Ni$_{3}$CoSi$_{4}$ (P2$_{1}$/m), (1 0 0) face, top layer Si, then 2 Ni by DFT-r2SCAN → work function 4.9 eV
ZnRhRuTa (F-43m), (1 1 0) face, top layer ZnRhRuTa, then ZnRhRuTa by DFT-r2SCAN → work function 4.7 eV
InNiTh (P-62m), (11-21) face, top layer 2 Ni, then 2 Th by DFT-r2SCAN → work function 3.3 eV
GeV$_{4}$Se$_{8}$ (I-4m2), (1 0 1) face, top layer half a layer of V, then Ge by DFT-r2SCAN → work function 4.3 eV
Heusler Co2MnGa (Fm-3m), (111) surface, ending in Mn over Co by DFT-r2SCAN → work function 3.8 eV
CuMn$_{2}$Ti$_{3}$ (P4/mmm), (1 0 1) face, top layer TiMn, then TiCu by DFT-r2SCAN → work function 3.6 eV
Rh$_{3}$YB$_{2}$ (P6/mmm), (0001) face, top layer half a layer of YB$_{2}$, then 3 Rh by DFT-r2SCAN → work function 3.1 eV
Sn$_{2}$Al$_{2}$Sr$_{3}$ (Immm), (0 0 1) face, top layer Sr, then Sn by DFT-r2SCAN → work function 2.0 eV
Pt$_{6}$Ni$_{5}$ (P1), (1 2 -2) face, top layer Pt6Ni5, then Pt6Ni5 by DFT-r2SCAN → work function 5.2 eV
Ge$_{5}$Si$_{11}$ (Cm), (1 1 2) face, top layer Ge$_{3}$Si$_{5}$, then Ge$_{2}$Si$_{6}$ by DFT-r2SCAN → work function 4.8 eV
LaRhIrGe2 (P4/nmm), (001) surface, ending in Ge over 2 Rh by DFT-r2SCAN → work function 5.0 eV
In$_{3}$CoY$_{8}$ (P6$_{3}$mc), (0001) face, top layer 3 Y, then Y by DFT-r2SCAN → work function 2.9 eV
Rh$_{2}$BaSi$_{2}$ (P2$_{1}$/c), (1 1 0) face, top layer Ba, then BaSi by DFT-r2SCAN → work function 2.5 eV
B2 ZnAu, (1 1 1) face, top layer half a layer of Zn, then Au by DFT-r2SCAN → work function 4.4 eV
Fe$_{6}$Ge$_{2}$B (P-62m), (0001) face, top layer Fe$_{3}$Ge$_{2}$, then Fe$_{3}$B by DFT-r2SCAN → work function 4.5 eV
PtFe$_{8}$ (I4/mmm), (1 1 0) face, top layer 3 Fe, then 3 Fe by DFT-r2SCAN → work function 4.8 eV